DFT results

With SCAN, we obtain for Sc2AlNbO7 (space group C2/m) (C2/m ordered phase, 100% dissimilar pairs) (remark: doubtful) a directionally averaged hole effective mass (harmonic mean) of 4.184 m_e.
With r²SCAN, we obtain for Y4Ir7Pb6 (space group Im-3m) (-0.5% uniaxial strain along [001]) an atomic volume of 20.5 Å^3/atom.
Calculations on K2CuAuBr6 (space group I4/mmm) with HSE06 yield a calculated direct gap Eg,dir of 0.829 eV.
With PET-MAD-S 1.6 (machine-learned potential), we obtain for Au5Li4 (space group I4/mmm) a bulk modulus B0 of 66 GPa.
Calculations on MnAlB (space group C2/m) ((001) in-plane biaxial strain of +1.2%) with PBEsol yield an electronic density of states near the Fermi level (within about 0.2 eV) of 0.251 states/eV per atom, an E_strain of 3.345 meV per atom and a mean biaxial stress (tension positive) of 4.187 GPa.
Calculations on Ba3Au2Zn2P4 (space group P-3m1) (at 2 gigapascals) with r²SCAN yield an electronic density of states near the Fermi level (within about 0.4 eV) of 0.148 states/eV per atom.
Calculations on MgCd2Hg2Se5 (space group I-4m2) ((001) in-plane biaxial strain of -0.8%) with PBEsol yield an atomic volume of 28.0 Å^3/atom.
Calculations on Cu3Pd3In2SnSb (space group Pm) ((001) in-plane biaxial strain of +1%) with BEEF-vdW yield an electronic density of states near the Fermi level (within about 0.2 eV) of 0.292 states/eV per atom.